Relaxed structures from a DFT study of Te on As's site next to a vacancy of Al in AlAs (F-43m)

They can include metastable forms and reference structures, such as a clean host or a free molecule. Learned potentials proposed many of the starting structures, and made any amorphous part.

A periodic cell (Al127As127Te, net moment 2 μB), relaxed in r2SCAN:
255
Lattice="-11.3575 11.3575 11.3575 11.3575 -11.3575 11.3575 11.3575 11.3575 -11.3575" pbc="T T T"
As 9.939 9.938 -7.1
As 7.1 12.777 -7.101
Al 8.517 8.528 -5.678
Al 5.679 11.359 -5.682
Al 11.4 5.735 -5.622
As 7.097 9.94 -4.258
As 4.263 12.777 -4.264
As 4.256 18.453 -4.257
As 7.068 4.272 -4.229
As 12.788 4.257 -4.246
As 9.926 7.112 -4.242
Al 5.659 2.834 -2.82
Al 11.356 2.842 -2.833
Al 17.036 2.842 -2.842
Al 8.515 5.68 -2.824
Al 14.206 5.681 -2.83
Al 5.678 8.518 -2.839
Al 11.361 8.527 -2.829
Al 2.844 11.358 -2.846
Al 8.521 11.359 -2.84
Al 5.681 14.196 -2.842
Al 2.839 17.032 -2.831
As 1.417 1.417 -1.417
As 7.093 1.415 -1.414
As 12.777 1.42 -1.418
As 4.248 4.26 -1.409
As 9.937 4.258 -1.413
As 15.622 4.26 -1.414
As 1.419 7.097 -1.421
As 7.095 7.101 -1.414
As 12.78 7.1 -1.416
As 4.262 9.937 -1.423
As 9.937 9.942 -1.415
As 1.439 12.779 -1.431
As 7.103 12.777 -1.424
As 4.265 15.612 -1.426
As 1.411 18.432 -1.401
Al 11.356 0 0.001
Al 2.832 2.837 0.007
Al 8.515 2.836 0.004
Al 14.199 2.839 0.001
Al -0.002 5.68 0.001
Al 5.677 5.677 0.004
Al 11.36 5.68 0.004
Al 2.844 8.515 -0.005
Al 8.52 8.519 0.003
Al 0.026 11.363 -0.012
Al 5.685 11.358 -0.005
Al 2.824 14.22 0.015
Al 0.038 16.962 0.05
Al 5.67 17.032 0
Al 2.835 19.858 0.003
Al 0 22.71 0.002
As 12.776 -1.419 1.42
As -1.42 1.418 1.419
As 4.256 1.417 1.422
As 9.935 1.417 1.421
As 15.618 1.419 1.42
As 1.416 4.26 1.423
As 7.097 4.257 1.422
As 12.779 4.259 1.421
As -1.419 7.102 1.421
As 4.26 7.097 1.42
As 9.938 7.098 1.421
As 1.428 9.933 1.411
As 7.101 9.938 1.419
As 4.27 12.779 1.4
As 7.097 15.616 1.419
As -1.407 18.449 1.406
As 4.24 18.432 1.427
As 1.418 21.288 1.421
As 1.359 15.48 1.48
Al 11.355 -2.84 2.839
Al 17.026 -2.83 2.836
Al 2.837 -0.005 2.839
Al 8.513 -0.005 2.84
Al 14.194 0.003 2.839
Al 19.875 -0.001 2.837
Al -0.002 2.838 2.841
Al 5.676 2.837 2.84
Al 11.356 2.839 2.84
Al 17.037 2.84 2.839
Al -2.838 5.681 2.84
Al 2.838 5.68 2.841
Al 8.518 5.677 2.84
Al 14.2 5.681 2.841
Al 0.004 8.524 2.835
Al 5.682 8.517 2.836
Al 11.358 8.518 2.841
Al -2.813 11.38 2.849
Al 2.851 11.364 2.813
Al 8.518 11.358 2.841
Al 5.675 14.192 2.836
Al 2.789 16.962 2.801
Al -0.003 19.869 2.842
Te -1.297 15.461 4.136
As 1.453 12.759 4.245
As 1.433 18.449 4.246
As 7.099 -4.26 4.259
As 12.775 -4.26 4.258
As 18.438 -4.245 4.27
As 4.261 -1.421 4.258
As 9.937 -1.42 4.258
As 15.612 -1.416 4.259
As 1.42 1.418 4.259
As 7.097 1.419 4.259
As 12.776 1.421 4.259
As -1.42 4.26 4.259
As 4.258 4.259 4.259
As 9.937 4.258 4.26
As 15.617 4.259 4.259
As -4.259 7.099 4.26
As 1.418 7.102 4.258
As 7.099 7.098 4.26
As 12.776 7.096 4.259
As -1.422 9.935 4.261
As 4.262 9.938 4.255
As 9.938 9.937 4.26
As 7.1 12.778 4.259
As 4.263 15.623 4.251
Al 11.356 -5.68 5.678
Al 17.021 -5.678 5.681
Al 2.843 -2.843 5.673
Al 8.517 -2.839 5.678
Al 14.193 -2.839 5.677
Al 0.002 -0.001 5.679
Al 5.68 -0.001 5.678
Al 11.356 0 5.678
Al -2.838 2.839 5.677
Al 2.839 2.839 5.679
Al 8.517 2.838 5.679
Al 14.196 2.841 5.68
Al -5.68 5.678 5.68
Al -0.001 5.681 5.677
Al 5.677 5.68 5.678
Al 11.358 5.676 5.681
Al -2.842 8.518 5.681
Al 2.837 8.526 5.673
Al 8.518 8.518 5.679
Al 14.193 8.513 5.682
Al -0.01 11.38 5.652
Al 5.677 11.36 5.675
Al 11.357 11.352 5.684
Al 2.836 14.208 5.654
Al -2.916 14.156 5.755
As 7.099 -7.096 7.098
As 12.775 -7.1 7.099
As 4.261 -4.259 7.099
As 9.937 -4.26 7.097
As 15.61 -4.257 7.101
As 1.422 -1.423 7.096
As 7.1 -1.418 7.1
As 12.778 -1.42 7.095
As -1.418 1.419 7.096
As 4.261 1.419 7.099
As 9.938 1.421 7.097
As -4.256 4.259 7.095
As 1.418 4.259 7.096
As 7.098 4.261 7.098
As 12.777 4.258 7.1
As -1.421 7.099 7.098
As 4.256 7.103 7.095
As 9.937 7.098 7.097
As -4.263 9.935 7.102
As 7.096 9.939 7.097
As 12.774 9.929 7.106
As 1.415 9.952 7.088
As -7.105 12.773 7.104
As -1.424 12.769 7.115
As 4.254 12.781 7.093
Al 11.356 -8.52 8.521
Al 8.518 -5.677 8.519
Al 14.192 -5.681 8.519
Al 5.681 -2.838 8.519
Al 11.36 -2.841 8.514
Al 2.841 -0.001 8.518
Al 8.522 0.003 8.519
Al 0 2.84 8.517
Al 5.681 2.842 8.518
Al 11.36 2.834 8.521
Al -2.841 5.678 8.519
Al 2.836 5.682 8.512
Al 8.522 5.678 8.518
Al -5.683 8.514 8.522
Al -0.004 8.524 8.512
Al 5.678 8.519 8.516
Al 11.358 8.502 8.53
Al -2.845 11.347 8.531
Al -8.523 11.35 8.524
Al 2.837 11.363 8.513
Al 8.518 11.356 8.517
As 9.937 -7.098 9.939
As 7.101 -4.254 9.941
As 4.263 -1.417 9.94
As 9.941 -1.419 9.934
As 1.419 1.419 9.936
As 7.104 1.424 9.942
As -1.42 4.259 9.937
As 4.253 4.259 9.932
As 9.945 4.265 9.934
As -4.262 7.095 9.94
As 1.418 7.103 9.932
As 7.097 7.098 9.935
As -7.104 9.93 9.943
As -1.421 9.933 9.944
As 4.256 9.94 9.934
As 9.938 9.936 9.936
As 7.097 12.776 9.936
Al 5.669 5.681 11.348
Al 8.518 -8.518 11.357
Al 5.684 -5.676 11.361
Al 2.842 -2.836 11.36
Al 8.524 -2.832 11.36
Al 0 0.003 11.36
Al 5.684 0.005 11.36
Al -2.841 2.841 11.358
Al 2.838 2.839 11.355
Al 8.542 2.85 11.36
Al -0.002 5.681 11.354
Al -2.843 8.513 11.361
Al 2.836 8.521 11.354
Al 8.523 8.514 11.353
Al -5.685 11.35 11.362
Al 5.679 11.356 11.356
As 9.951 1.402 12.744
As 7.101 -7.098 12.779
As 4.264 -4.254 12.779
As 1.419 -1.419 12.778
As 7.109 -1.406 12.782
As -1.42 1.421 12.778
As 4.257 1.42 12.777
As 1.418 4.259 12.775
As 7.085 4.257 12.766
As -1.42 7.096 12.778
As 4.255 7.1 12.774
As -4.267 9.929 12.78
As 7.1 9.934 12.774
Al 5.684 -2.834 14.201
Al 2.838 0 14.198
Al -0.001 2.839 14.198
Al 5.672 2.842 14.198
Al -2.842 5.676 14.196
Al 2.835 5.68 14.194
Al 8.461 5.735 14.154
Al -5.691 8.502 14.196
As 4.252 -1.425 15.618
As 1.418 1.417 15.619
As 7.081 1.411 15.621
As -1.421 4.258 15.617
As 4.252 4.258 15.617
Al 5.666 -0.01 17.042
Al -2.84 2.838 17.037
Al 2.835 2.836 17.039
Al -5.679 5.678 17.032
As -1.42 1.419 18.457

A periodic cell (Al127As127Te, charge -1, net moment 1 μB), relaxed in r2SCAN:
255
Lattice="-11.3575 11.3575 11.3575 11.3575 -11.3575 11.3575 11.3575 11.3575 -11.3575" pbc="T T T"
As 9.919 12.765 -9.911
Te 12.665 9.794 -9.793
Al 8.593 11.262 -8.428
As 10.073 9.807 -7.17
As 7.13 7.101 -7.101
As 12.796 7.051 -7.051
As 7.115 12.76 -7.105
Al 5.702 5.697 -5.697
Al 11.31 5.68 -5.68
Al 17.021 5.683 -5.683
Al 14.162 8.55 -5.678
Al 8.565 8.594 -5.734
Al 11.261 11.309 -5.715
Al 5.691 11.358 -5.676
Al 8.512 14.185 -5.675
Al 5.676 17.033 -5.678
As 7.098 4.262 -4.262
As 12.766 4.263 -4.262
As 18.447 4.261 -4.261
As 4.265 7.098 -4.264
As 9.913 7.115 -4.262
As 15.602 7.107 -4.267
As 7.097 9.933 -4.257
As 4.258 12.776 -4.26
Al 11.353 8.515 -2.852
Al 5.681 2.845 -2.845
Al 11.355 2.838 -2.838
Al 17.037 2.834 -2.834
Al 8.518 5.688 -2.846
Al 14.188 5.681 -2.844
Al 5.68 8.524 -2.844
Al 2.839 11.357 -2.84
Al 8.51 11.361 -2.849
Al 5.675 14.196 -2.839
As 7.099 1.422 -1.422
As 12.779 1.419 -1.418
As 18.457 1.415 -1.414
As 4.26 4.263 -1.423
As 9.935 4.261 -1.421
As 15.613 4.26 -1.423
As 1.419 7.098 -1.421
As 7.095 7.1 -1.419
As 12.773 7.1 -1.42
As 4.256 9.936 -1.418
As 9.935 9.939 -1.425
As 7.095 12.778 -1.417
As 4.254 15.614 -1.421
Al 5.684 0.002 -0.002
Al 11.36 -0.002 0.002
Al 17.067 -0.024 0.024
Al 22.663 0.042 -0.042
Al 8.52 2.842 -0.001
Al 14.204 2.833 0.003
Al 19.876 2.828 0.015
Al 2.836 2.851 -0.001
Al 5.679 5.684 -0.001
Al 11.359 5.677 -0.001
Al 17.033 5.676 0.001
Al 2.837 8.52 0.001
Al 8.518 8.521 -0.005
Al 14.194 8.516 -0.002
Al -0.004 11.362 0.002
Al 5.675 11.359 0
Al 11.354 11.355 -0.005
Al 2.827 14.2 0.001
Al 8.518 14.194 0
Al 5.683 17.027 -0.004
As 7.097 -1.42 1.42
As 12.781 -1.42 1.42
As 18.496 -1.433 1.434
As 4.277 1.444 1.411
As 9.938 1.419 1.42
As 15.627 1.412 1.418
As 1.416 4.262 1.421
As 7.105 4.268 1.419
As 12.779 4.256 1.419
As 18.452 4.257 1.421
As 4.257 7.099 1.421
As 9.939 7.101 1.418
As 15.614 7.098 1.42
As 1.417 9.939 1.42
As 7.097 9.938 1.42
As 12.774 9.937 1.419
As 4.253 12.778 1.418
As 1.396 15.616 1.394
As 7.1 15.612 1.422
As -1.284 18.528 1.55
Al 5.673 -2.838 2.838
Al 11.36 -2.839 2.839
Al 17.068 -2.844 2.844
Al 8.517 0.001 2.841
Al 14.208 -0.005 2.842
Al 0.001 2.829 2.839
Al 11.359 2.838 2.841
Al 17.049 2.823 2.847
Al 5.689 2.855 2.843
Al -2.839 5.673 2.841
Al 2.838 5.679 2.841
Al 8.522 5.684 2.841
Al 14.198 5.675 2.841
Al -0.001 8.518 2.839
Al 5.679 8.519 2.841
Al 11.357 8.519 2.84
Al -2.839 11.362 2.837
Al 2.836 11.359 2.841
Al 8.515 11.358 2.84
Al -0.005 14.21 2.843
Al 5.67 14.198 2.838
Al 2.805 17.036 2.808
Al 2.887 0.073 2.886
As -1.444 15.62 4.243
As 7.093 -4.258 4.259
As 12.781 -4.258 4.258
As 4.268 -1.412 4.269
As 9.936 -1.423 4.258
As 15.627 -1.422 4.257
As 1.398 1.421 4.289
As 7.099 1.422 4.26
As 12.779 1.415 4.256
As -1.422 4.253 4.261
As 4.255 4.26 4.263
As 9.938 4.259 4.259
As 15.62 4.253 4.256
As -4.26 7.097 4.259
As 1.418 7.098 4.261
As 7.098 7.099 4.261
As 12.776 7.096 4.26
As -1.418 9.939 4.257
As 4.257 9.938 4.26
As 9.935 9.938 4.261
As 1.415 12.778 4.258
As 7.093 12.779 4.26
As 4.244 15.625 4.251
Al 11.359 -5.675 5.676
Al 8.515 -2.841 5.679
Al 14.207 -2.837 5.675
Al 5.683 0.004 5.689
Al 11.359 -0.003 5.676
Al 2.827 2.84 5.683
Al 8.518 2.841 5.681
Al 14.198 2.836 5.678
Al -0.003 5.674 5.678
Al 5.676 5.679 5.682
Al 11.354 5.68 5.684
Al -2.835 8.517 5.674
Al 2.841 8.516 5.683
Al 8.518 8.517 5.685
Al 14.195 8.517 5.679
Al 0.001 11.359 5.681
Al 5.676 11.357 5.682
Al -2.839 14.204 5.67
Al 2.83 14.202 5.677
Al 8.514 14.196 5.682
As 12.777 -7.095 7.095
As 9.936 -4.261 7.099
As 1.396 -1.394 7.099
As 7.1 -1.421 7.103
As 12.779 -1.423 7.096
As -1.42 1.431 7.11
As 4.254 1.421 7.101
As 9.937 1.413 7.093
As -4.262 4.26 7.099
As 1.417 4.265 7.106
As 7.096 4.259 7.098
As 12.775 4.252 7.093
As -1.419 7.098 7.098
As 4.263 7.101 7.105
As 9.935 7.097 7.105
As 15.612 7.095 7.098
As -4.253 9.939 7.09
As 1.422 9.939 7.102
As 7.094 9.937 7.1
As 12.773 9.936 7.096
As -1.422 12.779 7.096
As 4.255 12.781 7.098
As 9.932 12.774 7.104
Al 11.355 -8.512 8.512
Al 8.514 -5.682 8.519
Al 14.201 -5.673 8.512
Al 5.67 -2.838 8.518
Al 11.358 -2.838 8.517
Al 2.827 -0.001 8.516
Al 8.518 0.001 8.521
Al -0.006 2.842 8.522
Al 5.675 2.839 8.519
Al 11.351 2.836 8.516
Al -2.839 5.676 8.517
Al 2.84 5.68 8.522
Al 8.512 5.675 8.531
Al 14.184 5.674 8.518
Al -5.669 8.515 8.503
Al 0.002 8.517 8.52
Al 5.691 8.51 8.535
Al 11.359 8.518 8.528
Al 8.518 11.343 8.53
Al -2.837 11.359 8.516
Al 2.847 11.354 8.525
As 12.781 -9.929 9.929
As 9.932 -7.103 9.942
As 7.093 -4.26 9.936
As 4.253 -1.418 9.938
As 9.938 -1.421 9.939
As 1.418 1.424 9.942
As 7.095 1.417 9.937
As 12.775 1.416 9.934
As 9.937 4.247 9.926
As -1.42 4.265 9.945
As 4.258 4.261 9.94
As -4.259 7.098 9.935
As 1.422 7.102 9.943
As 12.755 7.069 9.937
As -7.08 9.946 9.914
As -1.42 9.938 9.938
As 4.27 9.939 9.946
As 7.115 7.105 9.955
As 9.919 9.912 9.95
Al -8.47 8.472 11.284
Al 11.355 -5.679 11.355
Al 8.515 -2.839 11.357
Al 5.675 0 11.356
Al 2.839 2.84 11.358
Al 8.51 2.849 11.354
Al 0.001 5.682 11.361
Al 5.691 5.676 11.357
Al 11.261 5.715 11.406
Al -2.84 8.517 11.357
Al 2.85 8.516 11.363
Al 8.593 8.428 11.453
As 9.935 -4.26 12.777
As 7.097 -1.419 12.777
As -1.42 1.419 12.778
As 4.256 1.418 12.779
As 9.935 1.425 12.776
As 1.421 4.262 12.78
As 7.097 4.258 12.782
As -7.09 7.089 12.77
As -1.421 7.1 12.78
As 4.27 7.1 12.78
Al 8.565 5.734 14.122
Al 5.679 -2.84 14.196
Al 2.837 -0.001 14.195
Al 0 2.841 14.196
Al 5.68 2.844 14.191
Al -2.842 5.678 14.199
Al 2.849 5.683 14.194
As 4.257 -1.421 15.616
As 1.419 1.421 15.617
As 7.095 1.419 15.615
As -1.422 4.259 15.619
As 4.265 4.264 15.617
Al -0.003 0.003 17.037
Al 5.679 0.001 17.032
Al 2.843 2.846 17.031
As 4.26 1.423 18.452
Al 2.836 0.002 19.864

A periodic cell (Al127As127Te, charge -2), relaxed in r2SCAN:
255
Lattice="-11.3575 11.3575 11.3575 11.3575 -11.3575 11.3575 11.3575 11.3575 -11.3575" pbc="T T T"
Te 12.641 9.803 -9.802
Al 8.566 11.282 -8.421
As 12.669 7.206 -7.206
As 10.045 9.83 -7.206
As 7.132 7.104 -7.104
Al 5.708 5.701 -5.7
Al 11.435 5.745 -5.745
Al 17.019 5.672 -5.672
Al 14.121 8.421 -5.727
Al 8.584 8.597 -5.745
Al 11.26 11.282 -5.727
Al 5.69 11.359 -5.672
Al 8.511 14.18 -5.672
Al 5.675 17.035 -5.675
As 7.104 4.265 -4.265
As 12.768 4.262 -4.262
As 18.456 4.256 -4.256
As 4.267 7.098 -4.263
As 9.943 7.104 -4.293
As 7.101 9.929 -4.262
As 12.77 9.931 -4.289
As 4.256 12.777 -4.256
As 7.095 15.617 -4.256
As 4.254 18.453 -4.255
Al 8.539 5.701 -2.869
Al 14.198 5.672 -2.851
Al 11.354 8.515 -2.874
Al 8.511 11.359 -2.851
Al 5.688 2.849 -2.849
Al 11.366 2.846 -2.845
Al 17.039 2.832 -2.832
Al 2.846 5.685 -2.845
Al 5.684 8.528 -2.845
Al 2.836 11.363 -2.833
Al 5.671 14.2 -2.832
As 7.1 1.423 -1.422
As 12.776 1.417 -1.417
As 18.456 1.414 -1.414
As 4.261 4.261 -1.422
As 9.937 4.264 -1.428
As 15.616 4.256 -1.417
As 1.42 7.098 -1.42
As 7.102 7.098 -1.428
As 12.774 7.099 -1.43
As 4.256 9.937 -1.417
As 9.937 9.936 -1.43
As 1.419 12.783 -1.414
As 7.095 12.777 -1.417
As 4.253 15.618 -1.414
Al 5.684 0 0
Al 11.361 -0.002 0.002
Al 17.06 -0.023 0.023
Al 22.661 0.046 -0.046
Al 2.839 2.845 0
Al 8.523 2.846 -0.007
Al 14.202 2.833 0.003
Al 19.875 2.83 0.015
Al 0 5.676 0
Al 5.685 5.685 -0.007
Al 11.361 5.681 -0.01
Al 17.035 5.676 0.001
Al 2.837 8.522 0.002
Al 8.519 8.522 -0.01
Al 14.191 8.514 -0.01
Al -0.005 11.368 0.005
Al 5.672 11.363 0.003
Al 11.353 11.353 -0.01
Al 2.816 14.221 0.023
Al 8.515 14.196 0.001
Al 5.669 17.036 0.015
Al 2.885 19.822 -0.046
As 7.097 -1.422 1.422
As 12.78 -1.422 1.422
As 18.485 -1.426 1.427
As 4.272 1.434 1.417
As 9.937 1.42 1.419
As 15.621 1.414 1.42
As 21.268 1.411 1.443
As 1.417 4.258 1.422
As 7.104 4.265 1.418
As 12.776 4.259 1.417
As 18.45 4.26 1.423
As -1.42 7.096 1.423
As 4.259 7.098 1.419
As 9.939 7.1 1.416
As 1.417 9.941 1.422
As 7.097 9.938 1.418
As 12.775 9.936 1.416
As -1.42 12.788 1.422
As 4.253 12.783 1.42
As 1.412 15.647 1.427
As 7.099 15.611 1.423
As 4.25 18.429 1.443
As -1.313 18.563 1.528
Al 5.659 -2.838 2.839
Al 11.359 -2.839 2.84
Al 17.071 -2.842 2.842
Al 8.515 0.001 2.839
Al 14.207 -0.005 2.844
Al 0 2.82 2.839
Al 5.687 2.848 2.84
Al 11.359 2.84 2.84
Al 17.036 2.834 2.849
Al -2.839 5.671 2.844
Al 2.839 5.676 2.839
Al 8.522 5.683 2.839
Al 14.193 5.68 2.84
Al -0.001 8.52 2.84
Al 5.678 8.52 2.84
Al 11.357 8.518 2.838
Al -2.838 11.368 2.836
Al 2.834 11.368 2.844
Al 8.519 11.354 2.84
Al -0.003 14.232 2.842
Al 5.673 14.197 2.849
Al 2.885 0.046 2.893
Al 2.763 17.085 2.937
As 7.088 -4.261 4.261
As 12.781 -4.257 4.258
As 4.25 -1.443 4.286
As 9.935 -1.423 4.259
As 15.627 -1.422 4.259
As 1.396 1.411 4.286
As 7.094 1.416 4.262
As 12.778 1.417 4.258
As 18.451 1.421 4.255
As -1.422 4.249 4.261
As 4.254 4.255 4.262
As 9.937 4.259 4.261
As 15.611 4.262 4.259
As -4.26 7.097 4.26
As 1.416 7.096 4.259
As 7.097 7.098 4.261
As 12.774 7.099 4.262
As -1.419 9.942 4.258
As 4.255 9.939 4.258
As 9.938 9.935 4.261
As -4.255 12.786 4.26
As 1.417 12.788 4.259
As 7.101 12.772 4.259
As 4.26 15.612 4.255
As -1.415 15.651 4.254
Al 11.358 -5.674 5.674
Al 8.509 -2.843 5.678
Al 14.207 -2.836 5.677
Al 5.669 -0.015 5.679
Al 11.357 -0.003 5.678
Al 2.824 2.83 5.679
Al 8.514 2.836 5.68
Al 14.195 2.838 5.682
Al -0.004 5.671 5.678
Al 5.675 5.675 5.68
Al 11.353 5.68 5.687
Al -2.835 8.519 5.674
Al 2.836 8.518 5.678
Al 8.519 8.514 5.687
Al -5.673 11.364 5.673
Al 0.003 11.368 5.677
Al 5.677 11.356 5.682
Al -2.818 14.227 5.657
Al 2.84 14.209 5.685
Al 8.516 14.194 5.682
As 12.779 -7.092 7.092
As 4.26 -4.255 7.103
As 9.936 -4.26 7.099
As 7.099 -1.423 7.104
As 12.779 -1.42 7.099
As -1.416 1.421 7.103
As 4.253 1.414 7.098
As 9.937 1.414 7.096
As 1.416 4.26 7.104
As 7.095 4.256 7.098
As 12.773 4.254 7.098
As -1.421 7.097 7.099
As 4.253 7.099 7.096
As 9.935 7.096 7.109
As -4.253 9.94 7.092
As 1.419 9.94 7.099
As 7.092 9.935 7.098
As 12.774 9.935 7.099
As -7.096 12.78 7.097
As -1.421 12.786 7.094
As 4.259 12.775 7.101
As 9.934 12.773 7.102
Al 11.356 -8.509 8.51
Al 8.516 -5.682 8.521
Al 5.673 -2.848 8.518
Al 11.357 -2.838 8.518
Al 2.816 -0.023 8.494
Al 8.515 -0.001 8.519
Al -0.01 2.834 8.518
Al 5.671 2.832 8.515
Al 11.348 2.839 8.524
Al -2.843 5.677 8.521
Al 2.838 5.676 8.519
Al 8.511 5.672 8.535
Al 14.181 5.678 8.528
Al -5.671 8.517 8.51
Al 0.001 8.518 8.518
Al 5.678 8.509 8.524
Al 11.358 8.519 8.537
Al 8.517 11.343 8.528
Al -2.834 11.364 8.512
Al 2.845 11.355 8.525
As 12.78 -9.924 9.924
As 9.934 -7.102 9.942
As 7.101 -4.259 9.943
As 4.253 -1.42 9.933
As 9.939 -1.418 9.941
As 1.419 1.414 9.933
As 7.095 1.417 9.938
As -1.42 4.262 9.943
As 4.256 4.256 9.938
As 9.942 4.254 9.937
As -4.263 7.096 9.942
As 1.42 7.1 9.941
As 7.093 7.103 9.937
As 12.754 7.072 9.946
As -7.085 9.941 9.924
As -1.421 9.939 9.937
As 4.264 9.938 9.943
As 9.91 9.915 9.946
Al 8.519 -2.84 11.361
Al 5.672 -0.002 11.352
Al 2.836 2.833 11.352
Al 8.511 2.851 11.356
Al -0.001 5.68 11.361
Al 5.69 5.672 11.356
Al 11.26 5.727 11.433
Al 8.566 8.421 11.433
Al -2.842 8.518 11.357
Al 2.85 8.514 11.363
As 4.255 -4.257 12.776
As 7.097 -1.417 12.778
As -1.419 1.417 12.776
As 4.256 1.417 12.778
As 1.422 4.259 12.778
As 7.101 4.262 12.786
As -1.422 7.099 12.78
As 4.269 7.099 12.78
Al 8.584 5.745 14.119
Al 5.678 -2.84 14.195
Al 2.837 -0.002 14.193
Al -0.001 2.84 14.195
Al 5.684 2.846 14.188
Al -2.848 5.68 14.201
Al 2.849 5.681 14.193
As 4.259 -1.419 15.617
As 1.42 1.42 15.617
As -1.422 4.259 15.617
As 4.267 4.264 15.617
Al 2.839 -2.839 17.039
Al 0 0.001 17.039
Al 2.846 2.846 17.031
Al 2.839 0 19.87
